{"compound": "am-InGaZnO4", "system": "O atom (neighbours Ga at 1.90 Å (which has 5 O), Zn at 1.98 Å (5 O), In at 2.10 Å (4 O); H at 2.25 Å; 2.25 Å from the defect) at an O vacancy holding two H (charge +1; as two H on metals; the missing O was bonded to 2 In, 1 Ga and 1 Zn; nearest metals In at 2.1 Å, Zn at 2.2 Å, Ga at 2.3 Å, In at 2.7 Å and Zn at 3.1 Å)", "method": "r²SCAN", "remark": "a learned potential made the glass; the structure isn't a minimum in HSE06; this form is never the stable one in HSE06", "¹⁷O Fermi contact term [MHz]": -42.5, "oxygen-17 principal hyperfine parameter A of smallest magnitude [MHz]": -23.4, "intermediate-magnitude principal value of the ¹⁷O hyperfine tensor [MHz]": -24.3, "principal value of A(¹⁷O) with the largest magnitude [MHz]": -79.7}
{"compound": "amorphous ZrO2", "system": "one Kr atom, at one cell's lowest site, centred 2.08 Å from the nearest atom of the undisturbed glass, closest contact Kr to O 2.70 Å, at rest", "method": "r²SCAN+rVV10", "remark": "a learned potential made the glass", "Bader atomic charge Q(Kr) [e]": 0.00, "maximum atomic displacement of the glass [Å]": 0.65, "energy cost of deforming the glass [eV]": 0.76}
{"compound": "Ni(dmap)2 adsorbed on Ni(111)", "system": "dmap: 1-dimethylamino-2-propoxide", "method": "rev-vdW-DF2", "maximum C-N bond length within the adsorbate [Å]": 1.48}
{"compound": "a-HfO2 with an OH site density of 6.7 sites/nm²", "system": "reaction [C6H5N]H* + HfCp2Me2 → [C6H5N]Hf(C5H5)2Me* + CH4 (HfCp2Me2 = bis(cyclopentadienyl)dimethylhafnium) at a full inhibitor layer of aniline (bound by aniline + OH* → C6H6N* + H2O; 4.2 per nm²), less one molecule per cell,, 1.19 nm² supercell, gas pressure 10 Pa", "method": "transition-state theory on r²SCAN+rVV10", "remark": "not checked against measurements; one patch of a glass that a learned potential made; with estimated vibrations", "common logarithm of the net per-site reaction rate in s⁻¹ at 150 °C, competition from other reactions ignored": -15.0, "common logarithm of the net per-site reaction rate in s⁻¹ at 250 °C, competition from other reactions ignored": -12.7, "common logarithm of the net per-site reaction rate in s⁻¹ at 350 °C, competition from other reactions ignored": -11.2}
{"compound": "amorphous indium gallium oxide with an atomic In:Ga ratio of 3:1", "system": "O atom (bonded to 2 In and 1 Ga; 2.76 Å from the defect) at interstitial H (charge -1; as H on metal; nearest metals In at 1.9 Å, In at 2.0 Å, In at 3.2 Å, In at 3.4 Å and In at 3.5 Å)", "method": "r²SCAN", "remark": "not checked against measurements; a learned potential made the glass; usually not the lowest form at this charge; without the cell's charged background, about 0.2 eV higher per unit of positive charge; with the core hole its sign may differ", "initial-state ΔBE(O 1s) vs. the O mean in the defect-free film [eV]": 0.10, "O 1s BE shift (initial state only, same atom, defective minus pristine) [eV]": -0.18}
{"compound": "adsorbed CH3CCH on Al/Ir-terminated IrAl(110)", "method": "detailed balance with unit sticking on optB88-vdW//rev-vdW-DF2", "remark": "the same calculation in rev-vdW-DF2 missed its lab check on binding energies", "log10 of the rate constant for desorption in s⁻¹ at 200 °C": -8.7, "log10 of the rate constant for desorption in s⁻¹ at 300 °C": -4.2, "log10 of the rate constant for desorption in s⁻¹ at 400 °C": -1.0}
{"compound": "amorphous mixed oxide of indium, gallium and zinc in the atomic proportions 3:1:2", "system": "O atom (bonded to 2 In, 1 Ga and 1 Zn; to 2 In and 1 Ga without the defect; 3.28 Å from the defect) at interstitial H (charge +1; as a hydroxyl; nearest metals Zn at 2.3 Å, Zn at 2.3 Å, In at 2.6 Å, In at 2.9 Å and In at 3.0 Å)", "method": "r²SCAN", "remark": "such values missed their lab check; a learned potential made the glass", "C_Q (e²qQ/h) of ¹⁷O [MHz]": 2.02, "quadrupolar asymmetry parameter ηQ": 0.68}
{"compound": "gaseous IrH2Cl3", "method": "ωB97M-V//ωB97X-D3(BJ)", "remark": "a species has a lower, rearranged form; strong spin-orbit coupling is left out", "singlet–triplet gap (ET − ES) [kJ/mol]": 27.2}
{"compound": "CH3CCH(ads) → CH3CC(ads) + H(ads) on Si-terminated NiSi2(111)", "method": "optB88-vdW//rev-vdW-DF2", "remark": "the same calculation in rev-vdW-DF2 missed its lab check", "energy barrier for the surface reaction from the adsorbed initial state [eV]": 1.44, "TS energy vs. gas-phase reactant [eV]": -0.32}
{"compound": "3-atom tantalum nucleus on the clean AlN(10-10) surface", "system": "without surface reaction", "method": "GGA-PBEsol", "remark": "the same calculation in r2SCAN+rVV10 missed its lab check; the flat form isn't level", "energy of the heaped or upright form less the flat-lying form [eV]": 1.83}
{"compound": "HfSiO4", "space_group": "I41/amd", "system": "vacancy of Hf next to a vacancy of O, charge -3, spin 1/2, about Cs symmetry, nucleus: O with 1 Si at 1.60 Å and 1 Hf at 1.97 Å, 4.0 Å from the atom with the most spin", "method": "HSE", "oxygen-17 hyperfine interaction tensor eigenvalue closest to zero [MHz]": -0.84, "intermediate-magnitude principal value of the ¹⁷O hyperfine tensor [MHz]": -1.18, "principal component of A(¹⁷O) with the largest absolute value [MHz]": -5.33, "core spin-polarisation contribution to A_iso(¹⁷O) [MHz]": 1.12}
{"compound": "aqueous cleavage of the Si-O bond of Si((CH2)3NH2)(OH)2-OSiH3 (a cluster model of a low-k film or a silane's monolayer) by F⁻", "system": "3 additional explicit water molecules, 1 M etchant, associative mechanism", "method": "ωB97M-V/SMD//B3LYP-D4", "remark": "this method missed its lab check", "ΔEel(separated reactants → reactant complex) [kJ/mol]": -53.0, "ΔE‡_el (separated reactants → TS1, Si-F bond formation) [kJ/mol]": -26.9, "ΔEel(separated reactants → intermediate adduct) [kJ/mol]": -35.8, "electronic energy of TS2 (Si-O bond cleavage) relative to the separated reactants [kJ/mol]": -12.7, "electronic energy of the product complex relative to the isolated reactants [kJ/mol]": -42.4}
{"compound": "HfN", "space_group": "Fm-3m", "system": "Ag on Hf's site", "method": "r²SCAN", "partial charge on silver from Bader analysis [e]": 0.46, "magnetic moment on the Ag atom [Bohr magnetons]": 0.0, "V_rel [Å^3]": 3.5, "shortest Ag-N interatomic distance [Å]": 2.40}
{"compound": "CH3CN(a) → CH2CN(a) + H(a) on the Mo(110) facet", "method": "harmonic transition-state theory on optB88-vdW//rev-vdW-DF2", "remark": "the same calculation in rev-vdW-DF2 missed its lab check on barriers", "log10 of the forward rate constant in s⁻¹ at 200 °C": 3.8, "log10 of the forward rate constant in s⁻¹ at 300 °C": 5.4, "log10 of the forward rate constant in s⁻¹ at 400 °C": 6.6, "log10 of the reverse rate constant in s⁻¹ at 300 °C, per site at unit coverages": 7.0, "base-10 logarithm of the reactive sticking coefficient at 300 °C": 0.0}
{"compound": "a shorted capacitor of tetragonal (P4mm) KNbO3 (001) between Pt(001) electrodes", "system": "17 cation planes thick, ending in NbO2, fcc Pt strained to fit the film, abrupt single-domain model", "method": "PBEsol on r²SCAN+rVV10 geometries", "remark": "the same calculation in r2SCAN+rVV10 missed its lab check; sensitive to the k-mesh; carriers spilled into the film in r2SCAN+rVV10, so barriers and fields reflect a pinned band edge, not the interface; includes any change in the interface's bonding", "Φn(P away from electrode) − Φn(P toward electrode) [eV]": 0.47}
{"compound": "P21/c HfO2 with 6.25% of the cations replaced by Lu and 6.25% by Ta", "system": "cell and ions relaxed to zero stress, single Hf28Lu2Ta2O64 SQS cell", "method": "r²SCAN+rVV10", "mass density ρ [g/cm^3]": 10.189, "effective polar-mode frequency [cm⁻¹]": 342}
{"compound": "HNiPr2 adsorbed on α-cristobalite SiO2(101) with 4.9 single silanols per nm²", "system": "coverage 0.61 per nm², intact", "method": "r²SCAN+rVV10", "adsorbate net charge from Bader analysis [e]": 0.11, "VL shift upon adsorption [eV]": -0.56}
{"compound": "short-circuited SrRuO3/BaTiO3/SrRuO3 (001) capacitor with a tetragonal P4mm film and RuO2-terminated electrodes", "system": "17 cation planes thick, ending in BaO, cubic perovskite SrRuO3 strained to fit the film, abrupt single-domain model, with Sr in place of all the outermost cations at its top interface, polarized away from the top interface, planes counted from the interface that the polarization points away from", "method": "r²SCAN+rVV10", "remark": "not checked against measurements", "local density of states at the Fermi energy in cation plane 7 [per eV per cation]": 1.5e-06, "local density of states at the Fermi energy in cation plane 8 [per eV per cation]": 3.1e-06, "local density of states at the Fermi energy in cation plane 9 [per eV per cation]": 1.7e-07, "local density of states at the Fermi energy in cation plane 10 [per eV per cation]": 1.1e-05, "local density of states at the Fermi energy in cation plane 11 [per eV per cation]": 1.3e-06, "local density of states at the Fermi energy in cation plane 12 [per eV per cation]": 0.00021}
{"compound": "CH3C(O)CCHC(CCH)CH(CH)CH2 adsorbed on the Ru (10-15) facet", "method": "optB88-vdW//rev-vdW-DF2", "remark": "the same calculation in rev-vdW-DF2 missed its lab check", "formation energy w.r.t. CH4(g) + H2O(g) + H2(g) [eV]": 8.45}
{"compound": "CH2CHCH(a) → CHCHCH(a) + H(a) on the Rh(211) facet", "method": "rev-vdW-DF2", "stretched C-H bond length in the TS geometry (bond breaking) [Å]": 1.45, "modulus of the imaginary harmonic frequency of the transition structure on a rigid slab [cm⁻¹]": 770, "net Bader charge of the adsorbate at the transition state [e]": -0.34, "ZPE correction to Ea,fwd [eV]": -0.16}
{"compound": "gaseous c-C4H7F", "system": "name: fluorocyclobutane", "method": "CCSD(T)//ωB97X-D3(BJ)", "vertical ionization energy [eV]": 11.40, "adiabatic ionization energy [eV]": 10.02}
{"compound": "amorphous gallium zinc oxide with an atomic Ga:Zn ratio of 2:1", "system": "Ga atom (with a share of the trapped electrons; neighbours O at 1.89, 1.98 and 2.07 Å; nearest metal Ga at 2.64 Å; 1.42 Å from the defect) at an O vacancy (charge 0; the missing O was bonded to 3 Ga; nearest metals Ga at 1.4 Å, Ga at 1.6 Å, Ga at 2.3 Å, Zn at 3.2 Å and Ga at 3.3 Å)", "method": "LAK ΔSCF on r²SCAN geometries", "remark": "not checked against measurements; a learned potential made the glass", "Ga 2p BE shift vs. mean Ga BE of the defect-free film [eV]": -0.14}
{"compound": "SiC", "space_group": "P63mc", "system": "shear displacement of 1/3[2-1-10] across the (0001) slip plane, 4H, shuffle-set plane", "method": "PBEsol on r²SCAN geometries", "remark": "not checked against measurements", "γ_usf with in-plane atomic positions held fixed and relaxation along the plane normal [mJ/m²]": 3876}
{"compound": "gas-phase dissociation Ru(allyl)Br(CO)3⁺ → Ru(allyl)Br(CO)2⁺ + CO", "method": "ωB97M-V//ωB97X-D3(BJ)", "remark": "not checked against measurements", "ΔE of dissociation at 0 K [eV]": 1.22}
{"compound": "Ge(100)-(2×1):H with H–Ge–Ge–H dimers", "system": "C atom (in C2H6N; bonded to 3 H and N; one of 2 alike) of the adsorbed product of the step Ge-H* + SiMe3(NMe2) → Ge-NMe2* + SiHMe3, at a coverage of 0.78/nm²", "method": "r²SCAN ΔSCF on r²SCAN+rVV10 geometries", "remark": "not checked against measurements; the product may have lower forms", "C 1s core-level shift relative to C bonded to 3 H and one N in gas-phase SiMe3(NMe2) [eV]": -1.22, "initial-state C 1s binding-energy shift vs. C bound to 3 H and N in gas-phase (dimethylamino)trimethylsilane (DMATMS) [eV]": 0.39, "relaxation contribution to the C 1s XPS chemical shift (referenced to C with 3 H and one N as bonded neighbors in TMSDMA vapor) [eV]": -1.61}
{"compound": "dissociative ionization of gas-phase TiBr4 by electron impact to give TiBr3⁺ + Br + 2e⁻", "method": "ωB97M-V//ωB97X-D3(BJ)", "remark": "not checked against measurements", "Eth (thermochemical, 0 K) [eV]": 11.78}
{"compound": "amorphous mixed oxide of indium, gallium and zinc in the atomic proportions 10:1:1", "system": "In atom (with a share of the trapped electrons; neighbours O at 2.08, 2.09, 2.18 and 2.25 Å; nearest metal In at 3.03 Å; 5.25 Å from the defect) at interstitial H (charge -1; as a hydroxyl; nearest metals In at 2.6 Å, In at 2.6 Å, In at 2.8 Å, In at 2.9 Å and In at 3.0 Å)", "method": "LAK ΔSCF on r²SCAN geometries", "remark": "not checked against measurements; a learned potential made the glass; it may ionize in a larger cell; metals trap two of the electrons, and in HSE06 such forms are almost never as stable as charge +1; includes a lasting rearrangement of the glass; without the cell's charged background, about 0.2 eV higher per unit of positive charge", "In 3d BE shift vs. mean In BE of the defect-free film [eV]": -0.17}
{"compound": "an adlayer of CO on Co/Si-terminated CoSi(100)", "system": "1.17 nm² cell", "method": "RPBE//rev-vdW-DF2", "remark": "not checked against measurements; at best metastable in rev-vdW-DF2; a forced packing, past saturation", "coverage-averaged adsorption energy at 14.5/nm², per adsorbate, negative when stable [eV]": -0.11}
{"compound": "(0001)-oriented wurtzite Al0.67Sc0.33N between shorted (111)-oriented platinum electrodes", "system": "8 cation planes thick, ordered alloy with zigzag chains of the rarer cation, fcc Pt strained to fit the film, abrupt single-domain model, with 1/3 N removed and 1/3 O added for each outermost cation at its top interface, polarized toward the top interface, planes counted from the interface that the polarization points away from", "method": "r²SCAN+rVV10", "remark": "not checked against measurements", "mean QTAIM charge of the cations in cation plane 7 [e]": 2.24, "mean QTAIM charge of the cations in cation plane 8 [e]": 2.19}
{"compound": "Al3Sc", "space_group": "Pm-3m", "system": "Co on Sc's site at the coherent twin boundary on (111)", "method": "r²SCAN", "remark": "not checked against measurements; the reference site may not be converged; the guest's magnetic state differs between sites; a lower structure may be missing", "ΔE_seg (site adjacent to the fault plane, nearest position, negative = segregation favored) [eV]": -0.151, "E_seg at the most stable site near the fault, negative for binding [eV]": -0.219, "Δγ per 1% of sites (dilute random solution estimate) [mJ/m²]": -2.6}
{"compound": "zinc-blende Si0.5Ge0.5", "system": "C-vacancy pair (C_{Si}–V_{Si}), alloy with ordered site occupancy, spin-only moment 1 μ_B at charge state -1, 0 μ_B at charge state -2", "method": "HISS", "remark": "the spin is unsure; the same atoms are lower as another defect; a lower electronic state was found; a real capture probably passes through an excited state; from an extrapolated curve; such barriers missed their lab check, and real ones can be far lower", "electron capture barrier Eb (classical, CCD, initial charge state q = -1) [eV]": 0.00}
{"compound": "Ti(CH3CH(CH3)O)(NH) adsorbed on a (100)-oriented TiN substrate with a mixed N/Ti terminating layer", "method": "r²SCAN+rVV10//rev-vdW-DF2", "remark": "the same calculation in rev-vdW-DF2 missed its lab check", "E_f [Ti(s)/CH4(g)/H2O(g)/NH3(g)/H2(g) references] [eV]": -0.09}